Calculated properties

Compound & Space group & Case & Theory & Remark & Result \\
\hline
TiB$_{2}$ (titanium diboride) & P6/mmm, no. 191 & interstitial nitrogen diffusion, in the fastest direction, along [001], under 1 bar of N2, as if the solution stayed dilute and no compound formed & RPBE + harmonic transition-state theory on rescaled r2SCAN geometries and vibrations & not checked against measurements; one hop wasn't confirmed by a DFT saddle, so a barrier may be higher; reaching this path from the most stable site may cost more & log₁₀[Φ/(atoms m⁻¹ s⁻¹)] at 100 °C -53.3; log₁₀[Φ/(atoms m⁻¹ s⁻¹)] at 400 °C -21.7; log₁₀[Φ/(atoms m⁻¹ s⁻¹)] at 800 °C -6.9 \\
gas-phase conversion of MoBr$_{4}$ to Mo(HCOO)Br$_{3}$ via protonolysis by HCOOH with release of HBr & - & - & PW6B95-D3(BJ)//ωB97X-D3(BJ) & the same calculation in ωB97M-V missed its lab check on transition metals' reaction enthalpies & heat of reaction ΔH at 298 K 28.3 kJ mol⁻¹ \\
amorphous In-Zn oxide (In:Zn = 5:1) & - & O atom (neighbours Zn at 1.97 Å (which has 4 O), In at 2.12 Å (6 O), In at 2.21 Å (6 O), In at 2.29 Å (3 O); 3.16 Å from the defect) at an O vacancy (charge 0; the missing O was bonded to 3 In; nearest metals In at 1.6 Å, In at 1.9 Å, In at 2.1 Å, In at 3.6 Å and In at 3.6 Å), 1 eV broadening, energy scale calibrated to ZnO's measured peak & LAK with a full core hole on r2SCAN geometries & not checked against measurements; a learned potential made the glass & cross-section at the top of the only O K-edge NEXAFS peak 1.21 Mb \\
rutile titanium dioxide & P4$_{2}$/mnm, no. 136 & ($\mathrm{Mg_{Ti}}$–$\mathrm{Mg_{Ti}}$) defect complex, charge -1, spin 1/2, about C1 symmetry, nucleus: Ti with 6 O at 1.73 to 2.14 Å, 3.98 Å from the atom with the most spin & PBEsol on HSE06 geometries & this charge is never the stable one & ⁴⁷Ti Fermi contact term a$_{iso}$ -1.27 MHz; axial component of the ⁴⁷Ti hyperfine tensor, (A∥ − a$_{iso}$)/2 -0.38 MHz; C$_{Q}$(⁴⁷Ti) -33.2 MHz; spin density integrated over the atom's Voronoi cell 0.001 electrons \\
amorphous In-Ga-Zn oxide (In:Ga:Zn = 1:1:4) & - & Ga atom (bonded to 5 O; 3.70 Å from the defect) at interstitial H (charge -1; as H on metal; nearest metals Zn at 1.8 Å, Ga at 1.8 Å, Zn at 2.2 Å, Zn at 2.5 Å and Zn at 2.7 Å) & r²SCAN & such values missed their lab check; a learned potential made the glass; usually not the lowest form at this charge & ⁷¹Ga quadrupolar coupling constant C_Q -10.2 MHz; asymmetry η$_{Q}$ of the quadrupole coupling tensor 0.17 \\
rock-salt ZrN & Fm-3m & Cu on Zr's site & GGA-PBEsol & not checked against measurements & change in defect formation energy at -1.5% volumetric strain under hydrostatic deformation -38 meV; change in defect formation energy at +1.5% volumetric strain under hydrostatic deformation 28 meV; formation energy relative to the unstrained crystal at -2% biaxial strain in the (001) plane -161 meV; formation energy relative to the unstrained crystal at +2% biaxial strain in the (001) plane -7 meV; ΔE^f (σ ∥ [100], ε = -1%) -29 meV; ΔE^f (σ ∥ [100], ε = +1%) 4 meV \\
uncovered (111) face of rhodium & - & N atom (bonded to 2 C and Zr, and to Rh of the surface; one of 3 alike) of intact adsorbed ZrCp(NMe2)3, coverage 1.01 per nm² & PBEsol ΔSCF on r2SCAN+rVV10 geometries & not checked against measurements & core-level N 1s binding-energy shift (relative to N bonded to 2 C and Zr in gaseous ZrCp(NMe2)3, a mean over 3 such atoms, after adding the adsorbate-free surface's work function) 1.16 eV \\
cubic Y2O3 & Ia-3 & Al on Y's site, charge +1, spin 1/2, on the Y site with 6 O at a mean 2.28 Å, about C1 symmetry, nucleus: O with 3 Y at 2.23 to 2.34 Å, with the most spin & r2SCAN on HSE06 geometries & - & C$_{Q}$(¹⁷O) -12.4 MHz; spin density integrated over the atom's Voronoi cell 0.704 electrons \\
elementary step SiHCl$_{3}$(ads) → SiHCl$_{2}$(ads) + Cl(ads) on CsCl-structured RuSi(110) terminated by both Ru and Si, at PF$_{3}$ precoverage of 3.1 nm⁻² & - & 0.97 nm² cell & rev-vdW-DF2 & this method missed its lab check on clean surfaces' barriers; the path may rise further; only an estimate, as no saddle converged & energy barrier for the surface reaction from the adsorbed initial state 0.46 eV; reverse activation barrier from the separately adsorbed products 1.14 eV; apparent activation barrier, referenced to the gas-phase reactant 0.02 eV \\
clean alpha-Al$_{2}$O$_{3}$ (1$\bar{1}$02) & - & etch step CH3F(g) → CH3 (on 1 O) + F (on 1 Al) (CH3F breaking its C-F bond), 1.22 nm² cell & rev-vdW-DF2//r2SCAN+rVV10 & not checked against measurements & E$_{ads}$ of the reactant (negative if bound) -0.77 eV; energy of the product state with respect to the non-interacting reactants -1.55 eV \\
amorphous SiO$_{2}$ surface at a coverage of 4.1 OH per nm² & - & Ti atom (in Br2Ti; bonded to 2 Br, and to 2 O of the surface) of the adsorbed product of the step O-H* + O-TiBr3* → (O)2TiBr2* + HBr (earlier: TiBr4 binds at O-H and loses Br as HBr), coverage 0.69 per nm² & HSE06 ΔSCF on r2SCAN+rVV10 geometries & not checked against measurements; one small patch, and a learned potential made the glass; the surface is metastable, as it has a lower form; the product may have lower forms; less sure for a transition metal in a compound & Ti 2p3/2 CLS relative to Ti coordinated to 4 Br in an isolated TiBr$_{4}$ molecule -0.26 eV \\
initially bare hexagonal La2O3(0001), after adsorbing 5.8 HBr per nm² & - & reaction HBr(g) → HBr(surface, split or whole), 1.20 nm² cell & HSE06//r2SCAN+rVV10 & not checked against measurements; a rebuilt layer, which a real surface needn't reach & coverage-averaged reaction energy, 0 → this coverage -1.99 eV; coverage-averaged reaction energy, 3.3 nm⁻² → this coverage -1.58 eV \\
InGaZnO$_{4}$ in the amorphous state & - & reaction Zn-O + HBr → Zn-Br + H-O of one molecule with one Zn-O bond, at one 2.05 Å bond picked for a low transition state, with the attacked Zn bonded to 4 O, and the leaving O to 2 Ga and 2 Zn at angles of 99°, 113° and 126° to the bond & PBE0-D3(BJ) on r2SCAN+rVV10 geometries & the same calculation in r2SCAN+rVV10 missed its lab check on reaction energies; a learned potential made the glass; other bonds change too; the search is unsure in glasses with a metal; the molecule falls apart with no barrier & reaction energy ΔE referenced to the isolated molecule and the bare glass, negative if favorable -0.24 eV \\
bare (110) surface of rutile SnO$_{2}$ & - & ligand transfer O* + TiF4 → O-TiF3* + F*, which hands F to a top Sn atom (originally bonded to 5 O), 1.29 nm² cell & r2SCAN+rVV10 & not checked against measurements; sensitive to the slab's thickness & reactant adsorption energy before reaction (negative means binding) -2.21 eV; reaction energy ΔE$_{r}$ from the isolated reactants to the product -2.15 eV \\
monoclinic hafnium oxide & P2$_{1}$/c, no. 14 & ($\mathrm{V_{O}}$–$\mathrm{V_{O}}$) defect complex, on the O site with 3 Hf neighbours at a mean 2.08 Å and the O site with 3 Hf neighbours at a mean 2.08 Å, net spin 1 μB at charge +3 and 0 μB at charge +2 & DD-r2SCAN & the pair isn't bound at some charges; such values missed their lab check & free-to-bound emission linewidth at 0 K (electron capture in charge state +3) 0.47 eV \\
a-InGaZnO (In:Ga:Zn = 10:1:1) & - & In atom (bonded to 6 O; 2.40 Å from the defect) at interstitial H (charge -1; as a hydroxyl; nearest metals In at 2.4 Å, In at 2.7 Å, In at 2.8 Å, Ga at 2.9 Å and In at 3.4 Å) & r²SCAN & not checked against measurements; a learned potential made the glass; the structure isn't a minimum in HSE06; it may ionize in a larger cell; metals trap two of the electrons, and in HSE06 such forms are almost never as stable as charge +1; includes a lasting rearrangement of the glass; without the cell's charged background, about 0.2 eV higher per unit of positive charge; with the core hole its sign may differ & initial-state In 1s binding energy relative to the average for indium in the defect-free film 0.34 eV; change in the atom's initial-state In 1s binding energy on introducing the defect 0.33 eV \\
first transition state in the aqueous cleavage of the Si-Ge bond of Si(OH)-Ge at a corner of a ten-atom cage cut from silicon and capped with H, as on a (111) face, with Si elsewhere (a cluster model of SiGe) by HF2⁻ & - & 3 further explicit waters, etchant at 1 mol/L, associative path; at this point: Si-F forms & ωB97M-V/SMD//B3LYP-D4 & - & Wiberg index of the scissile Si–Ge bond to the leaving group 0.83; IAO atomic charge at the Si centre 0.72 e; leaving Ge atom charge (IAO) -0.04 e; Si-F Wiberg bond order (forming bond) 0.18 \\
organosilicate glass (SiCOH) with CH2 as a quarter of its bridges (modelled as Si32C16O48H32) & - & reaction Si-O + H2S → Si-SH + H-O of one molecule with one Si-O bond, at one 1.64 Å bond picked for a low transition state, with the attacked Si bonded to 3 O and 1 C, and the leaving O to 2 Si at an angle of 135° to the bond, in the product & r2SCAN+rVV10 & the glass is a bond-switching model & Bader charge on the attacked Si atom 3.01 e; Bader charge of the leaving oxygen -1.48 e; Bader charge of the molecule-derived S -0.66 e; net Bader charge on the transferring H 0.65 e \\
wurtzite zinc oxide & P6$_{3}$mc, no. 186 & ($\mathrm{V_{Zn}}$–$\mathrm{Ag_{Zn}}$) defect complex, net spin 0 μB at charge -1 and 1 μB at charge -2 & DD-r2SCAN & - & transition level ε(-1/-2) measured from the VBM 1.45 eV; transition level ε(-1/-2) measured down from the CBM 1.89 eV \\
Cu (copper) & Fm$\bar{3}$m, no. 225 & cleavage along a (100) plane decorated with N interstitials, 3.92 N per nm² or 1 per 4 primitive cells of the plane, neutral cell, cut between atomic planes 1.79 Å apart & RPBE on rescaled r2SCAN geometries & not checked against measurements & E$_{seg}$ per N atom (bulk → relaxed cleavage surface, negative values weaken cohesion) -1.43 eV; relative shift of the relaxed separation work from the pure-crystal value -34.1 %; relaxed W$_{sep}$ (total for the two surfaces) 1.639 J m-2 \\
α-AlF$_{3}$(01$\bar{1}$2), six-coordinated site & - & reaction Al* + 3 F* + 2 CF3COOH(g) → Al vacancy + AlF(CF3COO)2(g) + 2 HF(g) at a top Al atom (originally bonded to 6 F), 1.92 nm² cell & r2SCAN+rVV10 & this method missed its lab check on which materials etch & overall energy of reaction per atom etched 5.67 eV \\
lone Sb adatom at a square-microfaceted A step on Ru(0001) & - & - & r2SCAN+rVV10 & the slab's magnetism may be an artefact & E$_{step}$ − E$_{terrace}$ (adatom at the lower step edge) -1.075 eV \\
thermal-mode ALD Pt on Pt(111) (precursor: PtF$_{6}$, co-reactant: Zn(C$_{2}$H$_{5}$)$_{2}$) & - & doses: 10 Pa for 2 s then 100 Pa for 10 s, with 5 s purges & a mean-field microkinetic model on rev-vdW-DF2 (worse than guessing on published processes) & this model missed its lab check; saturation is unsure, as dense layers rebuild the surface; no growth of Pt, with solid C favoured; that may be false, as this functional puts deposition too far uphill & net Pt atom uptake per ALD cycle at 100 °C 0.00 atoms/nm²; net Pt atom uptake per ALD cycle at 200 °C 0.00 atoms/nm² \\
bare tetragonal SrTiO3(001), SrO-ended & - & ordered monolayer of the sulfonic acid C4H10O3S (R-SO3H → RSO3* + H*, R = butyl, H* on a surface anion), 3.3 molecules per nm², 1 per cell & rev-vdW-DF2 & this kind of calculation missed its lab check; such changes were mostly too negative & work function shift ΔΦ on coating (vacuum-level step, excluding band bending) 1.11 eV \\
clean Au(111) single-crystal surface & - & ordered monolayer of the amine C6H7N (R-NH2 → RNH2*, R = phenyl), 3.43 molecules per nm², 1 per cell & optB88-vdW on rev-vdW-DF2 geometries & not checked against measurements; noisy by about 0.05 eV; without the herringbone reconstruction & work function of the unfunctionalized surface 5.49 eV \\
($\bar{1}$11) surface of monoclinic ZrO$_{2}$, originally clean, then Cl-substituted (O replaced by 2 Cl, 5.3 per nm²) & - & recoil ejection of ZrCl3 from the surface, kick along the outward normal to the group ZrCl3 as a whole, which has 3 Zr-Cl bonds to the surface and whose Zr lies 1.59 Å below the highest atom, 1.33 nm² cell at 0 K, one trajectory after a recoil of 2.031 eV & r2SCAN molecular dynamics & may be off, as the trajectory didn't conserve energy well & emission angle θ with respect to the surface normal as the ZrCl$_{4}$ comes clear 32 °; translational kinetic energy of ZrCl$_{4}$ parallel to the surface at the moment of escape 0.06 eV; internal kinetic energy E$_{kin}$,int of ZrCl$_{4}$ on clearing the surface 0.26 eV; instantaneous kinetic energy of the substrate atoms as the ZrCl$_{4}$ breaks clear 0.22 eV; displacement of the most displaced slab atom as the departing ZrCl$_{4}$ clears the surface 1.04 Å \\
InAl$_{3}$As$_{4}$ & P$\bar{4}$3m, no. 215 & $\mathrm{Te_{As}}$, an ordered alloy, with the pure elements as reservoirs & rev-vdW-DF2 with HSE06 band edges & not checked against measurements & formation energy ΔE$_{f}$ with the Fermi level at the center of the bandgap 0.54 eV; defect charge state q (E$_{F}$ at midgap) 1 e \\
P vacancy near the pseudomorphic In$_{0.5}$Ga$_{0.5}$P/GaAs(001) interface & - & 0.7 Å into the In0.5Ga0.5P from interface 1, at a site bonded to 3 Ga + 1 In & HSE & one site in one model & total spin moment in charge state +1 0.00 Bohr magnetons; shortest Ga–In separation across the vacancy, charge state +1 2.99 Å \\
reaction Ni(tmeda)Cl2(g) + 3 SiH3N(CH3)2(g) → NiSi2(s) + tmeda(g) + 3 CH3NCH2(g) + SiCl2(g) + 6 H2(g) & - & tmeda: tetramethylethylenediamine & CCSD(T) with measured sublimation enthalpies and rev-vdW-DF2's formation energy of the solid & - & Δ$_{r}$H(298 K) 3.94 eV \\
regular near-interface Si-O bond for (100)-oriented orthorhombic Hf$_{0.5}$Zr$_{0.5}$O$_{2}$ on amorphous SiO$_{2}$ & - & 0.6 Å into the amorphous SiO2 from interface 1, total charge 0, reaction: Si-O + HCl → Si-Cl + H-O & HSE & one path at one site in one model; not checked against measurements & energy change from the isolated neutral site and gaseous HCl to the initial state -0.03 eV; ΔE$_{TS}$ vs. neutral site + HCl(g) 3.02 eV; E$_{FS}$ relative to neutral site + HCl(g) 0.96 eV \\
cubic gallium phosphide & - & ($\mathrm{V_{Ga}}$–$\mathrm{Si_{Ga}}$) defect complex, charge -1, spin 1/2, about C1 symmetry, nucleus: P with 3 Ga at 2.35 Å, with the most spin & r2SCAN on HSE06 geometries & the isotropic part lacks core polarization & isotropic hfcc a(³¹P) 538 MHz; b(³¹P) (A∥ = a + 2b) 189 MHz \\
wurtzite gallium nitride & - & ($\mathrm{P_{N}}$–$\mathrm{Be_{Ga}}$) defect complex, charge 0, spin 1/2, about Cs symmetry, nucleus: N with 1 Be at 1.73 Å and 3 Ga at 1.96 to 1.97 Å, 2.99 Å from the atom with the most spin, mean of 2 alike & r2SCAN on HSE06 geometries & - & quadrupolar coupling constant C$_{Q}$ for nitrogen-14 -0.95 MHz; spin density integrated over the atom's Voronoi cell 0.077 electrons \\